Calculated properties

According to DFT (r2SCAN), Mg2Y (Pnma) has a bare conduction-electron plasma energy Ep of 3.13 eV, a minimum unscreened plasma energy over polarizations of 3.06 eV, an energy of the lowest plasmon mode of 11.28 eV, a −Re(ε)/Im(ε) at a wavelength of 633 nm of 0.27, an opaque-surface solar absorptance α_sol of 39 % and a visible light transmission (VLT) through a 10 nm film of 27 %.

According to DFT (r2SCAN), MgPd2In (Fm-3m) has a bare conduction-electron plasma energy Ep of 8.02 eV, an energy of the lowest plasmon mode of 12.30 eV, a −Re(ε)/Im(ε) at a wavelength of 633 nm of 2.3, an opaque-surface solar absorptance α_sol of 24 %, a visible light transmission (VLT) through a 10 nm film of 61 % and a mean imaginary dielectric constant ε₂ due to interband transitions at wavelengths of 800 to 2500 nm of 2.3.

At the DFT (r2SCAN) level, ZnCoTa4 (P4/mcc) shows a bare conduction-electron plasma energy Ep of 3.30 eV, a minimum unscreened plasma energy over polarizations of 3.23 eV, an energy of the lowest plasmon mode of 19.65 eV, an opaque-surface solar absorptance α_sol of 42 %, a visible light transmission (VLT) through a 10 nm film of 19 % and a width of the energy range where the principal components of Re ε differ in sign of 0.00 eV.

According to DFT (r2SCAN), Zn4Cu2Rh (Cmmm) has a bare conduction-electron plasma energy Ep of 5.53 eV, a minimum unscreened plasma energy over polarizations of 5.16 eV, an energy of the lowest plasmon mode of 13.72 eV, a −Re(ε)/Im(ε) at a wavelength of 633 nm of 0.82, an opaque-surface solar absorptance α_sol of 29 % and a visible light transmission (VLT) through a 10 nm film of 28 %.